We ran PET-OMat-S (machine-learned potential) on InNbRu₂ (space group No. 225) and found that its bulk elastic modulus is 206 GPa. When AuC₂V₅ (space group No. 71) is calculated with PET-MAD-S 1.6 (machine-learned potential), the bulk elastic modulus is 218 GPa.